Simulation summary

r2SCAN+rVV10 run on a-InGaZnO4, reaction Zn-O + HF → Zn-F + H-O of one molecule with one Zn-O bond, at one 1.97 Å bond picked as typical, with the attacked Zn bonded to 5 O, and the leaving O to 1 Ga, 1 Zn and 1 In at angles of 99° and 126° to the bond, in the product (remark: a learned potential made the glass; other bonds change too; the molecule falls apart with no barrier; the attacked bond doesn't fully break) finished: Zn–O distance (attacked atom to leaving atom) = 2.03 angstrom, Zn···F separation of the attacked centre and the guest molecule's F = 2.09 angstrom, distance of the transferred hydrogen atom from the molecule's fluorine atom = 2.11 angstrom, separation between the departing oxygen and the hydrogen being transferred = 0.98 angstrom